DFT results

We ran ωB97M-V//PBE0-D3(BJ) in PySCF on the gas-phase reaction Ni(CH2CHCH2)2 → Ni + CH2CHCH2CH2CHCH2 (remark: not checked against measurements; unsure, as CCSD(T) disagrees; a ground state's spin is unsure) and found that its molar enthalpy of reaction at 298 K is 243.9 kJ/mol.

We ran ωB97M-V//PBE0-D3(BJ) on the gas-phase reaction CHCCHCCF2 → CHCCCCF2 + H and found that its molar enthalpy of reaction at 298 K is 345.4 kJ/mol.

We ran PW6B95-D3(BJ)//ωB97X-D3(BJ) on the gas-phase silylation reaction B(CH3)3 + SiH4 → CH3B(CH3)SiH3 + CH4 (remark: not checked against measurements) and found that its enthalpy change from reactants to products at 298 K is 23.7 kJ/mol.

We ran ωB97M(2)//PBE0-D3(BJ) on the gas-phase reaction TaHI4 → TaI3 + HI (remark: not checked against measurements) and found that its reaction enthalpy change, ΔH_rxn (298 K) is 246.1 kJ/mol.